With r²SCAN, we obtain for InAl3P3As in P3m1, #156 (keeping the InGa3P3As lattice) (remark: without LO-TO splitting) a highest-frequency Γ mode without LO–TO splitting of 459 cm-1.
With GGA-PBEsol, we obtain for Sr2Co3O5 in Immm, #71 (remark: without LO-TO splitting) a highest-frequency Γ mode without LO–TO splitting of 598 cm-1.
With MACE-MPA-0 (machine-learned potential), we obtain for TiAl3-type VPt3 ((100) biaxial strain, ε = +3%) (remark: without LO-TO splitting) a highest-frequency Γ mode without LO–TO splitting of 163 cm-1.
Calculations on Sc2SiGe in Pm, #6 with GGA-PBEsol yield a near-Fermi-level density of states (DOS, window half-width ≈ 0.4 eV) of 0.517 states/eV per atom, a maximum phonon frequency at Γ (simulation cell) of 358.8 cm-1 and a mixing energy relative to ScSi and ScGe in the Cmcm structure of 7.411 meV atom⁻¹.
With HSE, we obtain for Ba3ZrAl2O9 in P-3m1, #164 a near-Fermi-level density of states (DOS, window half-width ≈ 0.4 eV) of 0.560 states/eV per atom and a maximum phonon frequency at Γ (simulation cell) of 726.2 cm-1.
With r2SCAN+SOC, we obtain for In2Al5As4P3 in R3m, #160 a calculated band gap of 1.03 eV.
With PET-MAD-S 1.6 (machine-learned potential), we obtain for BeZn5S6 in P3m1 an enthalpy of formation of -1.03 eV per atom.
Calculations on CsKAg2O4 in C2, #5 ((001) in-plane biaxial strain of -3%, no out-of-plane cell relaxation) with r²SCAN (remark: without LO-TO splitting) yield a highest-frequency Γ mode without LO–TO splitting of 601 cm-1.
Calculations on NiAlSb in F-43m with LDA yield a near-Fermi-level density of states (DOS, window half-width ≈ 0.2 eV) of 0.274 states/eV per atom, an average Fermi velocity of 6.966 10⁵ m/s, a G_H of 45.60 GPa, a polycrystalline Young's modulus (Hill) of 121.5 GPa, a C11 of 180.3 GPa and a C12 of 91.22 GPa.
Calculations on PdAuIn2 in P-3m1 (+3% biaxial strain in the (0001) plane) with PET-OMat-S (machine-learned potential) yield a ΔE vs. the undeformed cell of 11.63 meV atom⁻¹ and a half-trace of the in-plane stress tensor (compression negative) of 2.742 GPa.
With GGA-PBEsol, we obtain for LaWO4 in Cmmm a lowest Γ-point phonon frequency excluding acoustic modes (imaginary reported as negative) of -68.42 cm-1.
With MACE-MPA-0 (machine-learned potential), we obtain for WMoC2 in Pmm2, #25 a lowest Γ-point phonon frequency excluding acoustic modes (imaginary reported as negative) of 148.8 cm-1.